DFT results

unsupported (101) nanosheet comprising 5 cationic layers of t-Hf0.5Zr0.5O2 (P42/nmc), indices based on a 3.6 × 3.6 × 5.2 Å unit cell, layered Hf/Zr ordering, 3 adsorbed H2O per face, 45 Å² surface cell; LDA on r2SCAN+rVV10 geometries (remark: the same calculation in r2SCAN+rVV10 missed its lab check; it may have no barrier to the lower form; only metastable); surface formation energy (mean of both faces, relative to the crystal and free H2O at 0 K) -0.20 J/m²; ΔE_ads per H2O vs. the bare slab (exothermic if negative) -1.541 eV
free-standing (011) slab of polar orthorhombic (Pca21) HfO2 with 4 cation layers, c as the polar axis, uptake of 3 H2O per surface plus transfer of 1 H⁺ from the positive to the negative surface, cell area 37 Å²; r2SCAN+rVV10 (remark: not checked against measurements); surface formation energy (mean of both faces, relative to the crystal and free H2O at 0 K) -0.11 J/m²; formation energy relative to monoclinic P21/c bulk and gas-phase H2O at 0 K -16.6 meV per cation; total energy of the corresponding bulk phase relative to the bulk m-phase (P21/c) 44.8 meV per cation; H2O uptake energy per cell with respect to the clean slab (negative values favor uptake) -10.344 eV
substrate-free ZrO2 film 6 cation layers thick, cut parallel to the (100) plane of the antipolar Pbca crystal, hkl in the 10.1 × 5.3 × 5.1 Å cell setting, 1 H2O/27 Å² adsorbed on each face; r2SCAN+rVV10 (remark: this method missed its lab check); surface formation energy (mean of both faces, relative to the crystal and free H2O at 0 K) 0.96 J/m²; ΔE_ads per H2O vs. the bare slab (exothermic if negative) -1.928 eV